## monoclinic PtNiZn3 (#15)
HSE12s+SOC results
computed band-gap energy: 0.0 eV

## monoclinic LaTeO4F (#12)
DFT (PBEsol) results
computed band-gap energy: 3.0 eV

## hexagonal Co3Ni3Cu (10-10) (#176), slab thickness = 11.3 Å
hybrid DFT (HSE06) results
computed band-gap energy: 0.0 eV

## tetragonal TiVSn (001) (#139), slab thickness = 7.1 Å
HSE12s results
computed band-gap energy: 0.0 eV

## tetragonal Pt5Ag (110) (#123), slab thickness = 5.9 Å
DFT (PBEsol) results
computed band-gap energy: 0.0 eV

## tetragonal PdCuZnAl (110) (#99), slab thickness = 10.7 Å
HISS results
computed band-gap energy: 0.0 eV

## tetragonal Ti2Rh3 (001) (#139), slab thickness = 7.5 Å
HSE12 results
computed band-gap energy: 0.0 eV

## Sc2PdSi2, (100) film, about 13 Å thick (on the ordered crystal's own axes)
hybrid DFT (HSE06) results
computed band-gap energy: 0.0 eV

## orthorhombic Ti3IrO (110) (#63), slab thickness = 11.4 Å
BLYP results
computed band-gap energy: 0.0 eV

## orthorhombic Ir5Rh4 (001) (#71), slab thickness = 5.7 Å
hybrid DFT (HSE06) results
computed band-gap energy: 0.0 eV

## BaSn2Te3 (P-1), (010) surface, 14.0 Å film
DFT (r2SCAN) results
computed band-gap energy: 1.0 eV

## orthorhombic In6AsSb5 (010) (#38), slab thickness = 8.9 Å
DFT (PBEsol) results
computed band-gap energy: 0.0 eV

## YScSb2, film, in (001) orientation,, ~8 Å slab cut parallel to {110} of the cubic parent structure, with As occupying the outermost Sb sites
hybrid DFT (HSE06) results
computed band-gap energy: 0.5 eV

## cubic MgCe (#221)
HISS results
computed band-gap energy: 0.0 eV
observed: band gap 0 eV (CsCl type, a metal, no gap)

## trigonal RbHgBiBr6 (11-20) (#149), slab thickness = 11.0 Å
DFT (r2SCAN) results
computed band-gap energy: 3.2 eV

## MoVC2 (P-3m1), (10-10) surface, 9.9 Å film
DFT-LDA results
computed band-gap energy: 0.0 eV

## monoclinic IrIn (#12)
HSE03 results
computed band-gap energy: 0.0 eV

## BaCaZn (P4/nmm), (101) surface, 11.1 Å film
hybrid DFT (HSE06) results
computed band-gap energy: 0.0 eV

## cubic KBaSb (110) (#216), slab thickness = 11.5 Å
hybrid DFT (HSE06) results
computed band-gap energy: 1.3 eV

## tetragonal YPt3As (100) (#107), slab thickness = 6.0 Å
HISS results
computed band-gap energy: 0.0 eV

## monoclinic Hf2ZrS4Se2 (#8), isolated sheet, N = 2 layers
HSE06+D3 results
computed band-gap energy: 1.6 eV

## monoclinic Mo3VTe2Se6 (#6)
DFT-LDA results
computed band-gap energy: 0.0 eV

## cubic MnAu2Ga (110) (#225), slab thickness = 6.7 Å
hybrid DFT (HSE06) results
computed band-gap energy: 0.0 eV

## monoclinic Cd2Si2PAs3 (#5)
GW (G0W0 from r2SCAN) results
computed band-gap energy: 1.8 eV

## tetragonal LaCoIrGe2 (100) (#119), slab thickness = 8.2 Å
DFT (PBEsol) results
computed band-gap energy: 0.0 eV

## monoclinic BiSO3F (010) (#11), slab thickness = 10.6 Å
hybrid DFT (HSE06) results
computed band-gap energy: 4.1 eV

## CaCuP2, film, in (100) orientation,, about 10 Å thick, orientation given in the ordered crystal's axes, with strontium in place of the outermost calcium
hybrid DFT (HSE06) results
computed band-gap energy: 0.0 eV

## tetragonal PdAu4Ag4 (100) (#139), slab thickness = 8.6 Å
r2SCAN+SOC results
computed band-gap energy: 0.0 eV

## RbAgC2 (P4/mmm)
mBJ results
computed band-gap energy: 3.3 eV

## orthorhombic Ru3Ga2Al (#65)
TM results
computed band-gap energy: 0.0 eV

## rhombohedral NbNi3 (0001) (#166), slab thickness = 19.2 Å
hybrid DFT (HSE06) results
computed band-gap energy: 0.0 eV

## YbTl3, film, in (111) orientation,, thickness ≈ 8 Å, In substituted for the outermost Tl
DFT (PBEsol) results
remark: 4f levels left out
computed band-gap energy: 0.0 eV